First-principles data

Calculations on TiS2O6 [P-3m1] (cell parameters taken from ZrS2O6) with r2SCAN+D3(BJ) yield a median energy of optical transitions of 4.567 eV.
With PBEsol, we obtain for Ca2ZnWO6 [I4/m] (on the lattice of Sr2ZnWO6) a median energy of optical transitions of 6.513 eV.
Calculations on RhBiSe [P213] (pressure: 6 GPa) with r2SCAN yield a median energy of optical transitions of 2.222 eV.
With rev-vdW-DF2, we obtain for Ag2BiSbS2Cl4 [Amm2] a median energy of optical transitions of 4.285 eV.
With r2SCAN, we obtain for MgCd2Zn2O5 [I-4m2] (-1.6% biaxial strain parallel to (001)) a median energy of optical transitions of 6.355 eV, a strain energy of 1.853 meV atom⁻¹ and a ⟨σ∥⟩ (tension positive) of -1.351 GPa.
With optPBE-vdW, we obtain for Ba3SnF2 [Cmcm] (pressure: 1 GPa) a median energy of optical transitions of 1.908 eV.
Calculations on Cd2LuSbO6 [C2/m] (cell parameters taken from Ca2LuSbO6) with PBEsol yield a median energy of optical transitions of 7.538 eV.
With TASK, we obtain for kesterite Cu2ZnGeS4 [I-4] a median energy of optical transitions of 6.060 eV.
With PBEsol, we obtain for MgB2GeO6 [R-3] a median energy of optical transitions of 11.40 eV.
With PBEsol, we obtain for LaSeO [Cmce] (cell parameters taken from LaSO) a median energy of optical transitions of 4.496 eV.
Calculations on K2SnCl4I2 [I4/mmm] (cell parameters taken from Rb2SnCl4I2) with r2SCAN yield a median energy of optical transitions of 8.091 eV.
Calculations on LiNbCoAl [F-43m] (uniaxial [110] strain of -2.4%) with r2SCAN yield a median energy of optical transitions of 2.349 eV, a strain energy of 6.029 meV atom⁻¹ and an axial stress under uniaxial loading (tensile positive) of -6.443 GPa.
With mTASK, we obtain for SnGe2Br6 [C2/m] a median energy of optical transitions of 6.309 eV.
Calculations on CaBiO3 [R-3] with HSE06+BSE yield a median energy of optical transitions of 4.693 eV.
With r2SCAN-L, we obtain for PbGe3Te4 [Pm] (remark: doubtful: the cells may differ in a second way, such as a distortion that only some of them made, so their differences needn't come from the stated change) a median energy of optical transitions of 2.283 eV.
With PBEsol, we obtain for Ag3PO4 [P-43n] (+2.25% biaxial strain in the (001) plane, other dimensions held) a median energy of optical transitions of 6.211 eV, a strain energy of 7.079 meV atom⁻¹ and a ⟨σ∥⟩ (tension positive) of 3.966 GPa.